First-principles data

formula	symmetry	system	method	remark	result
2H delafossite CuAlO₂	-	uniaxial [0001] strain of -1.5%	DFT (PBEsol)	-	lowest optical phonon frequency at Γ (imaginary shown as negative) 66.09 cm^-1
TiPtSe₄	P2/m, no. 10	P = 8 GPa	PBE+D3(BJ)	-	volume per atom 18.4 Å3/atom
PbSn₄SeTe₄	I4/mmm, no. 139	biaxial ε∥ = +1%, (001) plane	DFT-LDA	-	calculated VBM–CBM gap 0.00 eV
Sc₃B₄N₇	Cm, no. 8	P = 2 GPa	vdW-DF-C09	-	directionally averaged hole effective mass (harmonic mean) 0.936 m₀
TiIrO₃	R3c, no. 161	-	DFT (PBEsol)	-	calculated VBM–CBM gap 0.00 eV
TiSiO₄	Ima2, no. 46	-	DFT (PBEsol)	-	volume per atom 22.4 Å3/atom
Na₅AlSe₂S₂	P2₁, no. 4	-	DFT-LDA	-	calculated Eg (direct) 2.205 eV
CaTl2Si2	P4mm	+1% biaxial strain in the (110) plane, other dimensions held	revPBE+D3(BJ)	-	ΔE vs. the undeformed cell 1.517 meV per atom; average in-plane normal stress (+ tensile, − compressive) 0.745 GPa
InTlTe	Pnma, no. 62	fixed AgTlTe cell	DFT (PBEsol)	without LO-TO splitting	highest Γ-point phonon frequency 176 cm^-1
BaPbZr₂O₆	I4mm, no. 107	-	DFT-LDA	-	calculated VBM–CBM gap 3.26 eV
InGa₂Al₃As₆	Pm, no. 6	-	DFT-LDA	-	calculated VBM–CBM gap 0.69 eV
RuBi₂FeO₆	C2/m, no. 12	-	SCAN	doubtful	net magnetic moment μ 0.32 μB per atom